Computed values

Crystal; Symmetry; Functional; Atomic volume [A^3/atom]
Co2 Mn3; C2/m; MEAM (force field); 12
diiron silicide (Fe2Si); P-62m; PET-OMat-S (machine-learned potential); 12